Simulation summary

(10-11)-oriented rhombohedral intermetallic Au6AgSn8 surface (R-3), 13.1 Å film
functional: r²SCAN
E_surf: 0.42 J/m^2

monoclinic cobalt nickel germanide CoNi3Ge4 (Pm), Vac(Co)^{0} defect, 32-atom cell
functional: HSE
DOS near EF (about ±0.4 eV): 0.222 states/eV per atom

tetragonal intermetallic BaCaLa (P4/nmm)
functional: BEEF-vdW
DOS near EF (about ±0.2 eV): 1.491 states/eV per atom

monoclinic intermetallic W2Mo2Co (Cm)
functional: EAM (force field)
lowest ω_opt(Γ) (< 0 if imaginary): 128.8 cm^-1

(010)-oriented orthorhombic intermetallic PdAu4Al surface (Amm2), 8.0 Å film
functional: r²SCAN
E_vac − EF: 4.82 eV

trigonal Mn2GeI6 (P-31m), 2D slab, 1 layer
functional: LDA (VWN)
remark: not the ground state
maximum site-projected spin moment: 4.430 μB

(100)-oriented orthorhombic scandium rhodium silicide ScRhSi3 surface (Cmmm), 7.8 Å film
functional: r²SCAN
E_surf: 1.50 J/m^2

tetragonal intermetallic MnPd6In (P4/mmm), Pb(In) defect, 1 in 4
functional: GGA-PBEsol
energy of substitution: 0.70 eV